Computed values

According to r2SCAN, a self-supporting film (orientation (0001), thickness 0.85 nm) of hexagonal Ru in P63/mmc (4 ML thick) has a density of states at the Fermi level of 1.31 states/(eV atom).
At the PBEsol on rescaled r2SCAN geometries level, a free-standing 0.75 nm diameter [100] nanowire of Cu in Fm-3m (14 atoms per repeat) shows a density of states at the Fermi level of 0.427 states/(eV atom).
According to PBEsol, vanadium atoms randomly occupying silicon lattice sites in hexagonal VSi2 in P6222 (9% of Si sites, equivalent to 5.8 per 100 total lattice sites) has a density of states at the Fermi level of 0.55 states/(eV atom).
At the PBEsol on rescaled r2SCAN geometries level, a freestanding [0001]-oriented nanowire, 1.56 nm in diameter, of hexagonal MoP in P-6m2 (modeled as a periodic Mo21P21 cell of 42 atoms) (remark: functionals differ widely on its moments; its moments gain little, and may vanish with more k-points) shows a density of states at the Fermi level of 0.769 states/(eV atom).
At the PBEsol on rescaled r2SCAN geometries level, a free-standing 0.47 nm diameter [110] nanowire of MoSi2 in I4/mmm (6 atoms per repeat, as Mo2Si4) (remark: partly reconstructed from the ideal cut; functionals differ widely on its moments; its moments gain little, and may vanish with more k-points) shows a density of states at the Fermi level of 0.601 states/(eV atom).
According to LDA on PBEsol geometries, hydrogen atoms inserted at random interstitial positions in tetragonal CuAl2 in I4/mcm (11.9 defects per 100 lattice sites) has a density of states at the Fermi level of 0.25 states/(eV atom).
According to r2SCAN on PBEsol geometries, randomly placed Si atoms on Rh sites in RhSi in Pnma (3.0 per 100 lattice sites, or 6% of the Rh sites) (remark: a cell changed shape, which a film might not allow) has a density of states at the Fermi level of 0.22 states/(eV atom).
At the LDA on PBEsol geometries level, carbon atoms inserted at random interstitial positions in cubic NiAl in Pm-3m (defect-to-lattice-site ratio 11.8:100, initialized at the site selected by a machine-learned force field) (remark: the interstitials may not be on their most stable site; many interstitials left their starting site; many defects may have changed form on relaxing; a cell changed shape, which a film might not allow) shows a density of states at the Fermi level of 0.37 states/(eV atom).
At the r2SCAN level, a self-supporting film (orientation (111), thickness 4.04 nm) of cubic NiSi2 in Fm-3m (39 atomic layers thick, Si surface and Ni subsurface layers on each side, 0.78 Å apart before relaxation) shows a density of states at the Fermi level of 0.280 states/(eV atom).
At the PBEsol level, randomly placed Si atoms on Co sites in CoSi2 in Fm-3m (2.9 per 100 lattice sites, or 9% of the Co sites) shows a density of states at the Fermi level of 0.27 states/(eV atom).
At the PBEsol on rescaled r2SCAN geometries level, a self-supporting film (orientation (11-20), thickness 0.65 nm) of hexagonal Pd2Si in P-62m (10 atomic planes, asymmetric terminations, upper surface ending in Pd and cut 0.44 Å above the next Pd plane) shows a density of states at the Fermi level of 0.328 states/(eV atom).
According to r2SCAN on PBEsol geometries, randomly placed interstitial O atoms in NiSi in Pnma (6.2 per 100 lattice sites) (remark: a cell changed shape, which a film might not allow; not fully relaxed) has a density of states at the Fermi level of 0.29 states/(eV atom).
According to PBEsol on rescaled r2SCAN geometries, a free-standing 0.63 nm thick (110) film of RhAl in Pm-3m (3 atomic layers, with 8 H atoms/nm² adsorbed in an ordered layer on the top face) has a density of states at the Fermi energy per conductor atom of 0.419 states/(eV atom).
At the RPBE on rescaled r2SCAN geometries level, a self-supporting film (orientation (100), thickness 0.21 nm) of cubic TiN in Fm-3m (thickness of 1 atomic plane) shows a density of states at the Fermi level of 0.888 states/(eV atom).
At the LDA on PBEsol geometries level, randomly placed Al atoms on Ti sites in Ti in P63/mmc (3.1 per 100 lattice sites) shows a density of states at the Fermi level of 0.95 states/(eV atom).
At the PBEsol on rescaled r2SCAN geometries level, a self-supporting film (orientation (101), thickness 0.42 nm) of orthorhombic IrSi in Pnma (6 atomic layers thick, Ir surface and Si subsurface layers on each side, 0.21 Å apart before relaxation) (remark: partly reconstructed from the ideal cut) shows a density of states at the Fermi level of 0.472 states/(eV atom).
According to RPBE on rescaled r2SCAN geometries, a free-standing 0.78 nm diameter [100] nanowire of ZrN in Fm-3m (18 atoms per repeat, as Zr9N9) has a density of states at the Fermi level of 0.549 states/(eV atom).
According to r2SCAN on PBEsol geometries, amorphous TaN (melt-quenched) (remark: a learned potential made the glass) has a density of states at the Fermi level of 0.31 states/(eV atom) and an energy above the P-6m2 crystal of 0.481 eV/atom.
At the RPBE on rescaled r2SCAN geometries level, a self-supporting film (orientation (110), thickness 1.09 nm) of cubic Ir in Fm-3m (8 atomic layers thick, top surface covered by an ordered chlorine overlayer at 9.5 atoms nm⁻²) (remark: functionals differ widely on its moments) shows a density of states at the Fermi energy per conductor atom of 1.40 states/(eV atom).
At the RPBE on rescaled r2SCAN geometries level, a freestanding [0001]-oriented nanowire, 1.33 nm in diameter, of hexagonal WC in P-6m2 (modeled as a periodic W19C19 cell of 38 atoms) (remark: partly reconstructed from the ideal cut; functionals differ widely on its moments) shows a density of states at the Fermi level of 0.405 states/(eV atom).
At the PBEsol on rescaled r2SCAN geometries level, a freestanding [100]-oriented nanowire, 1.21 nm in diameter, of cubic CoSi in P213 (modeled as a periodic Co24Si24 cell of 48 atoms) (remark: functionals differ widely on its moments) shows a density of states at the Fermi level of 0.731 states/(eV atom).
According to r2SCAN on PBEsol geometries, structurally amorphous Ru80O20 (from a melt-quench simulation) (remark: a learned potential made the glass) has a density of states at the Fermi level of 0.82 states/(eV atom).
According to PBEsol + non-self-consistent spin-orbit coupling on rescaled r2SCAN geometries, a freestanding [111]-oriented nanowire, 1.18 nm in diameter, of cubic PtAl in P213 (modeled as a periodic Al32Pt32 cell of 64 atoms) has a density of states at the Fermi level of 0.426 states/(eV atom).
At the LDA on PBEsol geometries level, carbon atoms inserted at random interstitial positions in hexagonal Co in P63/mmc (3.1 defects per 100 lattice sites, initialized ferromagnetically) shows a density of states at the Fermi level of 0.87 states/(eV atom).